{"compound": "anatase TiO2 with 1 Y for Ti and 1 Ta for Ti in 16 formula units", "system": "lowest arrangement found, stress-free, space group P1, the ideal anatase cell's axes a ≤ b, single domain at 0 K and fixed strain", "method": "DFT (LDA)", "remark": "the same calculation in r2SCAN+rVV10 missed its lab check; the cell is polar, so this may be a frozen ferroelectric's response", "differential permittivity along a averaged over fields from −1 to +1 MV/cm": 68.6, "field-induced polarization along a at 1 MV/cm (stiffer sense) [μC cm⁻²]": 5.89, "energy stored per unit volume at 1 MV/cm along a, in the less easily polarised sense [J/cm³]": 2.60, "a-axis polarisation induced by a field of 1 MV/cm in the more polarisable sense [μC cm⁻²]": 6.07, "energy stored per unit volume at 1 MV/cm along a, in the more easily polarised sense [J/cm³]": 2.62}
{"compound": "rutile TiO2 with 2 Sc for Ti and 1 O vacancy in 8 formula units", "system": "lowest arrangement found, (110) film at -2% biaxial strain, space group Imm2, the ideal rutile cell's axes a ≤ b, single domain at 0 K and fixed strain", "method": "r2SCAN+rVV10 with PBEsol's Born charges and ε∞", "remark": "this method missed its lab check; for one orientation of the dopants; undoped rutile TiO2 comes out much too soft", "effective dielectric constant perpendicular to the film plane over a ±1 MV/cm field range": 17.0, "field-induced polarization perpendicular to the film at 1 MV/cm, for the stiffer field polarity [μC cm⁻²]": 1.41, "energy-storage density W at 1 MV/cm normal to the film in the stiffer sense [J/cm³]": 0.70}
{"compound": "rutile-phase TiO2", "system": "(001) layer, -2% equibiaxial strain, P42/mnm monodomain, rutile aristotype axes a ≤ b, constant-strain conditions at 0 K", "method": "DFT (LDA)", "remark": "the same calculation in r2SCAN+rVV10 missed its lab check; undoped rutile TiO2 comes out much too soft", "effective dielectric constant perpendicular to the film plane over a ±1 MV/cm field range": 204, "out-of-plane induced polarization at 1 MV/cm [μC cm⁻²]": 17.95, "capacitive energy density at 1 MV/cm (E ⊥ film plane) [J/cm³]": 8.61}
{"compound": "rock-salt-structured MgO with Mg-site Be substitution (2 in 16 f.u.)", "system": "one quasi-random cell, (111) film clamped to the lattice of VN, space group P1, pseudocubic axes a ≤ b ≤ c, single domain at 0 K and fixed strain", "method": "DFT (LDA)", "remark": "not checked against measurements; r2SCAN+rVV10 misses the rise in permittivity seen in real (Be,Mg)O films", "effective dielectric constant perpendicular to the film plane over a ±1 MV/cm field range": 9.61, "out-of-plane induced polarization at 1 MV/cm [μC cm⁻²]": 0.76, "capacitive energy density at 1 MV/cm (E ⊥ film plane) [J/cm³]": 0.38}
{"compound": "anatase-structured TiO2", "system": "(001) film strained 50% of the way to the lattice of CaRuO3, space group I41/amd, the ideal anatase cell's axes a ≤ b, single domain at 0 K and fixed strain", "method": "DFT (LDA)", "remark": "the same calculation in r2SCAN+rVV10 missed its lab check", "effective dielectric constant perpendicular to the film plane over a ±1 MV/cm field range": 27.3, "out-of-plane induced polarization at 1 MV/cm [μC cm⁻²]": 2.33, "capacitive energy density at 1 MV/cm (E ⊥ film plane) [J/cm³]": 1.16}
{"compound": "rutile TiO2 with 1 S for O in 8 formula units", "system": "stress-free, space group Cm, the ideal rutile cell's axes a ≤ b, single domain at 0 K and fixed strain", "method": "DFT (LDA)", "remark": "the same calculation in r2SCAN+rVV10 missed its lab check; the cell is polar, so this may be a frozen ferroelectric's response; undoped rutile TiO2 comes out much too soft", "dielectric constant along c between fields of ±1 MV/cm": 132, "polarization change ΔP along c under an applied field of 1 MV/cm [μC cm⁻²]": 11.57, "ESD at 1 MV/cm along c [J/cm³]": 5.86}
{"compound": "rutile TiO2 supercell (8 formula units) with 1 Sn substituting for Ti", "system": "(110) film coherently strained to MoO2, space group Cm, ideal rutile axes with a ≤ b, single domain, constant strain, T = 0 K", "method": "r2SCAN+rVV10 with PBEsol's Born charges and ε∞", "remark": "this method missed its lab check; the cell is polar, so this may be a frozen ferroelectric's response; undoped rutile TiO2 comes out much too soft", "effective dielectric constant perpendicular to the film plane over a ±1 MV/cm field range": 71.6, "out-of-plane induced polarization at 1 MV/cm [μC cm⁻²]": 6.25, "capacitive energy density at 1 MV/cm (E ⊥ film plane) [J/cm³]": 3.06}
{"compound": "TiO2 in the anatase structure with 1 Ti vacancy accompanying 4 Ti-site Ta per 16 formula units", "system": "lowest-energy configuration in the search, zero-stress geometry, symmetry P-4m2, a ≤ b along the parent anatase axes, single-domain crystal at constant strain, 0 K", "method": "r2SCAN+rVV10 with PBEsol's Born charges and ε∞", "remark": "this method missed its lab check; functionals disagree on whether it's polar", "b-axis large-signal dielectric constant κ for a ±1 MV/cm field swing": 87.6, "P_ind along b at 1 MV/cm [μC cm⁻²]": 7.67, "Wst (1 MV/cm, E ∥ b) [J/cm³]": 3.46}
{"compound": "perovskite CaTiO3:Mg,La (1 Mg_Ti + 2 La_Ca per 8 f.u.)", "system": "most stable configuration found, fully relaxed, P1 symmetry, pseudocubic a ≤ b ≤ c, clamped single-domain values at 0 K", "method": "r2SCAN+rVV10 with PBEsol's Born charges and ε∞", "remark": "this method missed its lab check; the perovskite cell's tilts and polarity may come from its cation order; functionals disagree on how polar it is; the cell is polar, so this may be a frozen ferroelectric's response; r2SCAN+rVV10 overestimates undoped CaTiO3's permittivity", "differential permittivity along a averaged over fields from −1 to +1 MV/cm": 123, "field-induced polarization along a at 1 MV/cm (stiffer sense) [μC cm⁻²]": 10.21, "energy stored per unit volume at 1 MV/cm along a, in the less easily polarised sense [J/cm³]": 4.47, "a-axis polarisation induced by a field of 1 MV/cm in the more polarisable sense [μC cm⁻²]": 11.43, "energy stored per unit volume at 1 MV/cm along a, in the more easily polarised sense [J/cm³]": 4.82}
{"compound": "anatase TiO2 with 1 Y for Ti and 1 F for O in 8 formula units", "system": "lowest arrangement found, stress-free, space group P1, the ideal anatase cell's axes a ≤ b, single domain at 0 K and fixed strain", "method": "DFT-PBEsol", "remark": "the same calculation in r2SCAN+rVV10 missed its lab check; functionals give different space groups; the cell is polar, so this may be a frozen ferroelectric's response", "b-axis large-signal dielectric constant κ for a ±1 MV/cm field swing": 122, "induced polarisation along the b axis at 1 MV/cm, in the stiffer sense [μC cm⁻²]": 10.05, "charged energy density for a b-axis field of 1 MV/cm with the dielectrically stiffer polarity [J/cm³]": 3.87, "induced polarisation along the b axis at 1 MV/cm (softer polarity) [μC cm⁻²]": 11.45, "b-axis energy storage density (ESD) at 1 MV/cm in the softer sense [J/cm³]": 3.96}
{"compound": "perovskite cell of 4 SrTiO3 units with 1 of its strontium atoms replaced by barium", "system": "(001) film at +3% biaxial strain, space group Pm, pseudocubic axes a ≤ b, single domain at 0 K and fixed strain", "method": "DFT (LDA)", "remark": "the same calculation in r2SCAN+rVV10 missed its lab check; for one orientation of the dopants; the cell is polar, so this may be a frozen ferroelectric's response; omits the quantum motion that keeps real SrTiO3 non-polar", "effective dielectric constant perpendicular to the film plane over a ±1 MV/cm field range": 60.3, "out-of-plane induced polarization at 1 MV/cm [μC cm⁻²]": 5.25, "capacitive energy density at 1 MV/cm (E ⊥ film plane) [J/cm³]": 2.60}
{"compound": "rutile TiO2 codoped with 2 Y_Ti and 1 W_Ti per 8 f.u.", "system": "clamped single-domain crystal at 0 K, lowest-energy atomic arrangement found, optimized at zero stress, space group Imm2, referred to ideal rutile axes a ≤ b", "method": "DFT-PBEsol", "remark": "the same calculation in r2SCAN+rVV10 missed its lab check; the cell is polar, so this may be a frozen ferroelectric's response; undoped rutile TiO2 comes out much too soft", "b-axis large-signal dielectric constant κ for a ±1 MV/cm field swing": 54.5, "induced polarisation along the b axis at 1 MV/cm, in the stiffer sense [μC cm⁻²]": 4.69, "charged energy density for a b-axis field of 1 MV/cm with the dielectrically stiffer polarity [J/cm³]": 2.25, "induced polarisation along the b axis at 1 MV/cm (softer polarity) [μC cm⁻²]": 4.79, "b-axis energy storage density (ESD) at 1 MV/cm in the softer sense [J/cm³]": 2.32}